Crystal, Symmetry, Method, Result
GaSbO4, Pmc21, DFT-HSE06, atomic volume 12 Å^3/atom
Ba2HOI, "Cmme, #67", DD-r²SCANH with spin-orbit coupling, computed band gap 5.4 eV
double perovskite BiYBa2O6, "Fm-3m, #225", the Bethe-Salpeter equation (on r²SCAN's bands), S_1 exciton binding energy (BSE) 0.592 eV; first bright exciton energy above S_1 414 meV; exciton singlet–triplet splitting 217.6 meV
SrRb2H2F2, "I4/mmm, #139", r²SCAN+rVV10, formation energy -1.9 eV atom⁻¹
sodium tin phosphide NaSnP, "P63mc, #186", r²SCAN+rVV10, lowest optical phonon frequency 40 cm-1; highest optical phonon frequency for q → 0 including the nonanalytic term 326 cm-1; Na vibrational wavenumber (in phase with its own images) 135 cm-1
lithium thorium hydride LiThH4, "P4/mmm, #123", DFT-PBEsol, ρ(300 K) 33 μΩ cm
SrInON, P63mc, DFT-r2SCAN, density ρ 5.74 g/cm^3; energy relative to the most stable decomposition products 115 meV atom⁻¹; cohesive energy 4.38 eV atom⁻¹
PtBi2 intermetallic, "P-3m1, #164", r²SCAN+rVV10, formation energy -0.2 eV atom⁻¹
SrSn2As2, P-3m1, r²SCAN+rVV10, density ρ 5.41 g/cm^3; energy relative to the most stable decomposition products 48 meV atom⁻¹; cohesive energy 3.61 eV atom⁻¹
ZrHCl, "R-3m, #166", DFT-PBE, density ρ 4.15 g/cm^3; energy relative to the most stable decomposition products 44 meV atom⁻¹; cohesive energy 4.40 eV atom⁻¹; N(E_F) 0.32 per eV per atom
TlC4N3, P-1, DFT-r2SCAN, formation energy 0.4 eV atom⁻¹
lead zirconium selenide PbZr3Se4, "P-6m2, #187", DFT-PBEsol, atomic volume 23 Å^3/atom